orthorhombic RuPdAlGa (space group Pmmm); HISS; near-Fermi-level density of states (DOS, window half-width ≈ 0.2 eV) 0.139 states/eV per atom
hexagonal Ti₄O₂PSe (space group P6̄m2), fixed Ti₄C₂PSe cell; HSE06; near-Fermi-level density of states (DOS, window half-width ≈ 0.2 eV) 0.529 states/eV per atom
rhombohedral Hf₂IrCo₃ (space group R3̄m); PBEsol (remark: doubtful: it relaxed to a cell whose proportions differ from the given one's by over 8%); near-Fermi-level density of states (DOS, window half-width ≈ 0.2 eV) 1.242 states/eV per atom; spin polarization near the Fermi level 1.43 %; G_VRH 112.2 GPa; modulus of elasticity (Hill average) 289.9 GPa; second-order elastic constant C11 387.9 GPa; second-order elastic constant C12 158.0 GPa
tetragonal BaMg₂AgGe (space group I4mm); PBEsol; near-Fermi-level density of states (DOS, window half-width ≈ 0.2 eV) 0.439 states/eV per atom; isotropically averaged Drude plasma energy 4.040 eV; in-plane Drude plasma frequency 3.757 eV; c-axis unscreened plasma energy 4.553 eV; orientationally averaged ρλ figure of merit 18.74 10⁻¹⁶ Ω m²; in-plane ρλ product 19.23 10⁻¹⁶ Ω m²
WC-type ruthenium monoboride; optB88-vdW; near-Fermi-level density of states (DOS, window half-width ≈ 0.2 eV) 0.295 states/eV per atom; mean Fermi speed 6.350 10⁵ m/s
tetragonal Mg₂Y₂HgAu₃ (space group I4mm); LDA; near-Fermi-level density of states (DOS, window half-width ≈ 0.2 eV) 0.530 states/eV per atom
tetragonal LaTi₂InC (space group P4/mmm), fixed LaTi₂AlC cell; PBEsol; near-Fermi-level density of states (DOS, window half-width ≈ 0.2 eV) 0.882 states/eV per atom; spin polarization near the Fermi level 11.10 %; maximum local spin moment 0.157 μB
trigonal Pt₃Se₄Te₂ (space group P3̄m1); r²SCAN+rVV10; near-Fermi-level density of states (DOS, window half-width ≈ 0.2 eV) 0.251 states/eV per atom
rhombohedral TaS₂ (tantalum(IV) sulfide) (space group R3̄m), shear strain of +4.5% between the [112̄0] and [11̄00] directions; r²SCAN+D3(BJ); near-Fermi-level density of states (DOS, window half-width ≈ 0.2 eV) 0.493 states/eV per atom; mean Fermi speed 5.491 10⁵ m/s; ΔE vs. the undeformed cell 7.777 meV per atom; shear stress 2.887 GPa
Mg4CuAl (space group I422); LDA; near-Fermi-level density of states (DOS, window half-width ≈ 0.2 eV) 0.387 states/eV per atom
L21 MgSnNi₂; SCAN; near-Fermi-level density of states (DOS, window half-width ≈ 0.2 eV) 0.492 states/eV per atom; mean Fermi speed 6.514 10⁵ m/s
L12 NbRh₃, biaxially strained by +3% in the (110) plane, cell otherwise fixed; r2SCAN; near-Fermi-level density of states (DOS, window half-width ≈ 0.2 eV) 0.585 states/eV per atom; mean Fermi speed 5.054 10⁵ m/s; ΔE vs. the undeformed cell 49.23 meV per atom; mean in-plane stress (negative in compression) 16.80 GPa
cubic ScMoV₄ (space group F4̄3m); OFR2; near-Fermi-level density of states (DOS, window half-width ≈ 0.2 eV) 1.934 states/eV per atom
hexagonal PtAg (space group P6̄m2); MS2; near-Fermi-level density of states (DOS, window half-width ≈ 0.2 eV) 0.395 states/eV per atom; mean Fermi speed 8.776 10⁵ m/s
trigonal HfMoSi₂C₄ (space group P3m1); r²SCAN-L; near-Fermi-level density of states (DOS, window half-width ≈ 0.2 eV) 0.300 states/eV per atom
cubic NiAlGe (space group F4̄3m), P = 8 GPa; N12; near-Fermi-level density of states (DOS, window half-width ≈ 0.2 eV) 0.307 states/eV per atom; mean Fermi speed 9.690 10⁵ m/s